DFT results

rhombohedral Li2SnWTe6 (lithium tin tungsten telluride) (space group R3, #146) | DFT (PBEsol) | energy of formation -0.18 eV per atom
cubic Ba2AlTaO6 (barium aluminum tantalum oxide) (space group Fm-3m, #225), started as R-3 | MACE-MPA-0 (machine-learned potential) | energy of formation -3.14 eV per atom
tetragonal In4Te (indium telluride) (space group P-42_1c, #114) | r2SCAN meta-GGA (remark: doubtful: it includes the strain energy of another functional's geometry) | energy of formation -0.02 eV per atom
monoclinic IrPt3Ni4Si8 (iridium platinum nickel silicide) (space group Pm, #6) | DFT (PBEsol) | energy of formation -0.66 eV per atom
InAgZr2O6 (space group I-42m) | MACE-MPA-0 (machine-learned potential) | energy of formation -2.37 eV per atom
monoclinic ZrPtNi2Si4 (zirconium platinum nickel silicide) (space group Pm, #6) | MACE-MPA-0 (machine-learned potential) (remark: doubtful: it relaxed to a cell whose proportions differ from the given one's by over 8%) | energy of formation -0.49 eV per atom
tetragonal Sr2HfSnO6 (strontium hafnium tin oxide) (space group I4/m, #87) | DFT (PBE) (remark: doubtful: it includes the strain energy of another functional's geometry) | energy of formation -2.76 eV per atom
hexagonal LaCdGe (lanthanum cadmium germanide) (space group P-6m2, #187) | DFT (PBEsol) | energy of formation -0.57 eV per atom
trigonal TiMoSe2Te2 (space group P3m1, #156) | DFT-LDA | energy of formation -0.65 eV per atom
SrNbO3 (space group Cmcm) | MACE-MPA-0 (machine-learned potential) | energy of formation -2.79 eV per atom
hexagonal CuIn3 intermetallic (space group P6_3/mmc, #194) | DFT (PBEsol) | energy of formation 0.16 eV per atom
Sb2Pb2O7 (space group Fd-3m) | AM05 (remark: doubtful: it includes the strain energy of another functional's geometry) | energy of formation -1.23 eV per atom
rhombohedral In2GaAlS6 (indium gallium aluminum sulfide) (space group R3, #146) | DFT (PBE) | energy of formation -0.63 eV per atom
orthorhombic HfTa3Si4 (hafnium tantalum silicide) (space group Pmm2, #25) | DFT (PBEsol) | energy of formation -0.37 eV per atom
trigonal PdPtSbPb (space group P3m1, #156) | DFT-LDA (remark: doubtful: it includes the strain energy of another functional's geometry) | energy of formation -0.36 eV per atom
Al5P3N2 (space group R3m) | DFT (PBEsol) (remark: doubtful: it includes the strain energy of another functional's geometry) | energy of formation -0.63 eV per atom
orthorhombic Sr2ZrPbO6 (strontium zirconium lead oxide) (space group Amm2, #38) | SevenNet-0 (machine-learned potential) | energy of formation -2.44 eV per atom
hexagonal CsHfBr3 (cesium hafnium bromide) (space group P6_3/mmc, #194) | DFT (PBE) (remark: doubtful: it includes the strain energy of another functional's geometry) | energy of formation -1.34 eV per atom
monoclinic Ta6WSi7 (tantalum tungsten silicide) (space group C2/m, #12) | DFT (PBEsol) | energy of formation -0.16 eV per atom
tetragonal PbSnO2 (lead tin oxide) (space group P4mm, #99) | PBE+D3(BJ) | energy of formation -1.28 eV per atom
monoclinic HfTi3Si2Ge2 (space group Pm, #6) | PET-OMAD-S (machine-learned potential) | energy of formation -0.77 eV per atom
trigonal Fe2Rh3In intermetallic (space group P-3m1, #164) | PET-OMat-S (machine-learned potential) | energy of formation -0.15 eV per atom
monoclinic Mg2Cr3AlO8 (magnesium chromium aluminum oxide) (space group C2/m, #12) | PBE+U | energy of formation -2.82 eV per atom
rhombohedral Sc2GaAl2N5 (scandium gallium aluminum nitride) (space group R3m, #160) | PET-OMAD-S (machine-learned potential) | energy of formation -1.32 eV per atom
hexagonal CsCrTe2O6 (space group P6_3mc, #186) | PBE+U | energy of formation -1.83 eV per atom
tetragonal K2ZrMoO6 (potassium zirconium molybdenum oxide) (space group P4/mmm, #123) | revTPSS (remark: doubtful: it includes the strain energy of another functional's geometry) | energy of formation -2.31 eV per atom
rhombohedral ordered In0.4Al0.6As (space group R3m, #160) | DFT (PBE) | energy of formation -0.37 eV per atom
tetragonal HfWO5 (hafnium tungsten oxide) (space group I4mm, #107) | vdW-DF-cx | energy of formation -2.70 eV per atom
monoclinic InAlNSb (space group Cm, #8) | vdW-DF-cx | energy of formation -0.28 eV per atom
rhombohedral Sn2SO3 (space group R-3m, #166) | MACE-MPA-0 (machine-learned potential) | energy of formation -1.28 eV per atom
trigonal Sn4S2Se3Te3 (space group P3m1, #156) | r²SCAN+D3(BJ) | energy of formation -0.31 eV per atom
cubic perovskite YAlO3 (space group Pm-3m, #221) | r2SCAN meta-GGA (remark: doubtful: it includes the strain energy of another functional's geometry) | energy of formation -3.50 eV per atom [lab value: YAlO3 (perovskite, Pnma): formation enthalpy = -1813.4 kJ/mol (298 K)]